Simulation summary

1. a-SiO2 slab with 4.1 surface OH per nm², reaction [C2H3O2]* + Hf(NMe2)4 → NMe2* + [C2H3O2]Hf(NMe2)3 (Hf(NMe2)4 = tetrakis(dimethylamido)hafnium) at a full inhibitor layer of acetic acid (bound by AcOH + OH* → C2H3O2* + H2O; 3.4 per nm²), less one molecule per cell,, 1.45 nm² supercell, gas pressure 10 Pa: transition-state theory on ωB97M-V//r2SCAN+rVV10 (remark: not checked against measurements; an unconfirmed saddle; one patch of a glass that a learned potential made; the slab has a lower form; with estimated vibrations) log10(net TOF / s⁻¹) at 150 °C, without competing reactions 3.0, log10(net TOF / s⁻¹) at 250 °C, without competing reactions 1.4, log10(net TOF / s⁻¹) at 350 °C, without competing reactions 0.4
2. amorphous In-Ga-Zn-O (In:Ga:Zn = 1:4:1), O atom (bonded to 2 In and 2 Ga; 3.79 Å from the defect) at interstitial H (charge -1; as a hydroxyl; nearest metals Ga at 2.4 Å, Ga at 2.5 Å, Ga at 2.9 Å, In at 3.1 Å and Ga at 3.3 Å): r2SCAN (remark: not checked against measurements; a learned potential made the glass; metals trap two of the electrons, and in HSE06 such forms are almost never as stable as charge +1; without the cell's charged background, about 0.2 eV higher per unit of positive charge; with the core hole its sign may differ) initial-state ΔBE(O 1s) vs. the O mean in the defect-free film -0.28 eV, change in the atom's initial-state O 1s binding energy on introducing the defect -0.20 eV